Calculated properties

Within optB88-vdW//rev-vdW-DF2, cyclo[C(C(CH₂)₂)CH(O)CHC(C)CHCH](ads) + O(ads) → cyclo[C(C(CH)(CH₂))CH(O)CHC(C)CHCH](ads) + OH(ads) on Ru(0001) (remark: the same calculation in rev-vdW-DF2 missed its lab check) is found to have a barrier height from the separately adsorbed reactants of 2.07 eV.